DFT results

| crystal | space group | functional | remark | enthalpy of formation [eV per atom] | lab value |
|---|---|---|---|---|---|
| ZrSn$_{2}$N$_{4}$ | Pm, no. 6 | PET-MAD-S 1.6 (machine-learned potential) | - | -0.41 | - |
| Ti$_{8}$C$_{5}$ | R$\bar{3}$m, no. 166 | SCAN | - | -0.89 | - |
| ZrTiO$_{4}$ | P2$_{1}$/m, no. 11 | PBE | - | -3.18 | ZrTiO4 (Pbcn): formation enthalpy -2024.1 kJ/mol (298 K) |
| InB$_{7}$P$_{8}$ | Imm2, no. 44 | LDA | doubtful: it includes the strain energy of another functional's geometry | 0.34 | - |
| Ti$_{3}$V$_{2}$C$_{2}$N$_{3}$ | R3m, no. 160 | PW91 | doubtful: it includes the strain energy of another functional's geometry | -1.38 | - |
| Au$_{3}$Cu$_{3}$Sn$_{2}$ | P$\bar{6}$m2, no. 187 | r²SCAN+SOC | doubtful: it includes the strain energy of another functional's geometry | 0.05 | - |
| Pt7GeSi | P3m1 | PW91 | doubtful: it includes the strain energy of another functional's geometry | -0.23 | - |
| Li$_{5}$AuCl$_{6}$ | C2/m, no. 12 | LDA | - | -1.66 | - |